With DFT (HSE06), we obtain for rhombohedral Ni3HgXeO8 in R-3m, #166 (start: HSE06) an energy gap E_g of the HSE06 starting point for one-shot GW of 2.43 eV.
Calculations on orthorhombic Be2As2O7 in Cmmm, #65 with GGA-PBEsol yield a magnetization M of 0.00 μB per atom.
Calculations on monoclinic In10B11 in Cm, #8 with the learned potential PET-MAD, at its own relaxed structure and not DFT's yield a V_0 (MLIP-relaxed structure) of 17.66 Å3/atom, an E_f (MLIP energies, MLIP-relaxed geometries) of 0.175 eV per atom and a ΔE_MLIP vs. competing phases (all phases MLIP-relaxed) of 175 meV/atom.
With r2SCAN meta-GGA, we obtain for monoclinic Mo2SiO6 in P2_1, #4 a maximum on-site magnetic moment of 0.29 Bohr magnetons, a saturation magnetization of 0.00 T and an unsigned degree of spin polarisation at E_F of 15 %.
With r2SCAN meta-GGA, we obtain for monoclinic FeKSe2 in C2/c, #15 a calculated E_g^dir of 1.04 eV.
With r²SCAN+rVV10, we obtain for monoclinic Pd3CoMoP5 in P2_1, #4 an enthalpy of formation of -0.46 eV per atom.
Calculations on AuInHfF6 in P-1 with r2SCAN meta-GGA yield a theoretical density of 7.77 g/cm3, a signed distance to the hull of all other phases (positive above) of 43 meV/atom, a cohesive energy per atom of 5.02 eV per atom and a Fermi-level density of states of 0.05 per eV per atom.
With HSE06 hybrid DFT, we obtain for tetragonal Y2CaS4 in I-4m2, #119 a calculated band gap of 1.63 eV.
With r2SCAN meta-GGA, we obtain for orthorhombic TaGdB4 in Pbam, #55 (remark: the magnetic order is undecided) a magnetization M of 1.16 μB per atom.
With r²SCAN, with a whole hole, we obtain for tetragonal CoLaC in P4_2/mmc, #131 (element: Co, hole: whole) a X-ray absorption cross section at the first maximum of the cobalt K edge in the full-core-hole approximation of 0.0135 Mb.
Calculations on monoclinic CuPd3Ni2 in C2/m, #12 with PBEsol+DMFT at 600 K with a fixed double counting yield a minimum of the magnetic-ion character at the VBM and at the CBM (DMFT, 0 if gapless or if the gap is set by a wide band) of 0.00 %.
Calculations on monoclinic V4SiAs4 in P2_1/m, #11 with r²SCAN+rVV10 yield a theoretical density of 6.48 g/cm3, a signed distance to the hull of all other phases (positive above) of 82 meV/atom, a cohesive energy per atom of 4.62 eV per atom and a Fermi-level density of states of 0.22 per eV per atom.